DFT results

At the DFT-r2SCAN level, monoclinic Pb2TeS in Cm, monoclinic shows a mean atomic volume of 32 Å³/atom.
According to DFT-PBEsol, alpha-YbH2 (-2% [100] uniaxial strain) has an ε(0) of 9.
At the MACE-MPA-0+D3(BJ) (machine-learned potential) level, Hf2ZrS5Se in P3m1 (-0.75% biaxial strain in the (0001) plane) shows a mean atomic volume of 22 Å³/atom.
According to DFT-PBE, AgCu5Sb2 in Amm2 has a longest center-to-vertex distance in the Sb coordination polyhedron of 3.278 Å.
According to DFT (LDA), vacancy-ordered double perovskite Cs2TeCl6 in Fm-3m, cubic (-1% [110] uniaxial strain) has an elastic strain energy of 0.260 meV atom⁻¹ and a uniaxial stress (tension positive) of -0.299 GPa.
At the DFT (LDA) level, trigonal PtSSe in P-3m1, trigonal (P-3m1 site ordering, fraction of unlike pairs = 25%) (remark: doubtful) shows a DOS within ~0.4 eV of E_F of 0.211 states/eV per atom.
According to BLYP, tetragonal GaIn4SbAs4 in I4mm, tetragonal (remark: doubtful) has a DOS within ~0.2 eV of E_F of 0.479 states/eV per atom.
According to PET-OMat-S (machine-learned potential), orthorhombic NbLi3S2Te2 in Cmm2, orthorhombic has a VRH shear modulus G of 7.32 GPa and a modulus of elasticity (Hill average) of 19.86 GPa.
According to DFT-PBE, orthorhombic CdAg3 in Pnnm, orthorhombic ((100)-plane biaxial strain: +1%) has a DOS within ~0.2 eV of E_F of 0.288 states/eV per atom, an elastic strain energy of 1.391 meV atom⁻¹ and a ⟨σ_∥⟩ (tension positive) of 1.115 GPa.
At the PET-OMat-S (machine-learned potential) level, cubic HgNi3C in Pm-3m, cubic shows a mean atomic volume of 12 Å³/atom.
According to PBE+D3(BJ), InGe2TaTe8 in Cm (+1.5% uniaxial strain along [010]) has a mean atomic volume of 28 Å³/atom.
At the PBE+U level, tetragonal VCrFeO6 in P42nm, tetragonal shows a mean atomic volume of 10 Å³/atom.